Calculated properties

GeSe2 (germanium diselenide) (Fdd2, No. 43), +2.4% biaxial strain in (100), no Poisson relaxation by PET-OMat-S+D3(BJ) (machine-learned potential) => E(ε) − E(0) 4.144 meV per atom, average in-plane normal stress (+ tensile, − compressive) 0.877 GPa
In2S3Sn3Te3 (R3m, No. 160) by rVV10 => enthalpy of formation -0.39 eV atom⁻¹
AuInS2 (Pna21, No. 33) by PBEsol (remark: doubtful) => hole conductivity effective mass (directional harmonic mean) 0.948 mₑ
BaGe2Ni (R-3m, No. 166) by MACE-MPA-0 (machine-learned potential) (remark: without LO-TO splitting) => highest-frequency Γ mode without LO–TO splitting 177 1/cm
ordered Mg0.25Zn0.5Hg0.25Se (Aem2, No. 39) by HSE06 => calculated electronic band gap 1.86 eV
Se2Te4Ti2Zr (P3m1, No. 156) by rVV10 => average volume per atom 28.1 A^3/atom
Lu4SnTe4 (C2/m, No. 12) by PET-OMAD-S (machine-learned potential) => average volume per atom 30.3 A^3/atom
BiLi3O4 (I-42m, No. 121) by PET-OMat-S (machine-learned potential) => elastic stiffness c44 44.77 GPa, Voigt-Reuss-Hill Poisson ratio ν_VRH 0.270
NaCu2VS4 (P-42m), +2.4% uniaxial strain along [110], other dimensions held by LDA => electron effective mass m* 2.46 mₑ
C3Ge2InNSi (Pm, No. 6) by PBEsol => lowest zone-centre optic mode frequency (negative when imaginary) 120.4 1/cm, average electronic part of the relative permittivity 7.745, n_avg (long-wavelength limit, mean over directions) 2.783
C4F2O2Tl (P-1, No. 2), +0.75% strain applied along the [010] axis by PBEsol => calculated min. direct gap 3.064 eV
CeMg2Si2-type As2BaPd2, at 3 GPa by optPBE-vdW => average volume per atom 21.7 A^3/atom